Computed values

PBE run on (0 0 1)-oriented alpha-aluminium surface, 8.0 Å film (remark: doubtful) finished: DOS within ~0.2 eV of E_F = 0.487 states/eV per atom
PBEsol run on (0 1 0)-oriented TaNbAsP surface in Imm2, 6.8 Å film finished: DOS within ~0.2 eV of E_F = 0.597 states/eV per atom
PBEsol run on (1 0 0)-oriented CoPdGe2 surface in Pmn21, 5.1 Å film finished: DOS within ~0.2 eV of E_F = 0.699 states/eV per atom
RPBE run on NbWS4 in Cm finished: DOS within ~0.2 eV of E_F = 0.452 states/eV per atom
r²SCAN run on MnFe2Co2 in Imm2, (010) surface, 6.9 Å film finished: DOS within ~0.2 eV of E_F = 0.802 states/eV per atom, spin polarization near the Fermi level = -58.09 %, largest local magnetic moment (spin contribution) = 3.678 Bohr magnetons
PBEsol run on tetragonal BaNi2As2 in I4/mmm, (100) surface, 8.3 Å film finished: DOS within ~0.2 eV of E_F = 0.870 states/eV per atom
PBE run on Fe2CoNi in P4/mmm, (110) surface, 6.1 Å film finished: DOS within ~0.2 eV of E_F = 0.864 states/eV per atom, spin polarization near the Fermi level = -65.67 %, largest local magnetic moment (spin contribution) = 2.875 Bohr magnetons
r²SCAN run on VGeSn in Fdd2, (010) surface, 9.0 Å film finished: DOS within ~0.2 eV of E_F = 0.678 states/eV per atom, spin polarization near the Fermi level = 32.01 %, largest local magnetic moment (spin contribution) = 2.307 Bohr magnetons
BLYP run on (1 0 0)-oriented elemental gallium surface in Cmce, 4.5 Å film (remark: doubtful) finished: DOS within ~0.2 eV of E_F = 0.448 states/eV per atom
PBE run on FeB-type TiSi in Pnma, (010) surface, 3.6 Å film finished: DOS within ~0.2 eV of E_F = 0.846 states/eV per atom
MS2 run on NbSSe in P63mc, 2D sheet, 4 layers finished: DOS within ~0.2 eV of E_F = 0.878 states/eV per atom
PBE run on Ti3Te4 in C2/m finished: DOS within ~0.2 eV of E_F = 0.928 states/eV per atom
PBE run on Ti2CSi in Pmn21, (100) surface, 8.9 Å film finished: DOS within ~0.2 eV of E_F = 0.442 states/eV per atom
LDA run on MoSeTe in Pm, 2D sheet, 2 layers finished: DOS within ~0.2 eV of E_F = 0.314 states/eV per atom
r²SCAN run on ε-Cu3Sn in Pmmn, (100) surface, 6.4 Å film finished: DOS within ~0.2 eV of E_F = 0.376 states/eV per atom
PBE run on AgMg3, thin film exposing the (0001) face, about 12 Å thick, with Li for the outermost Ag (remark: doubtful) finished: DOS within ~0.2 eV of E_F = 0.452 states/eV per atom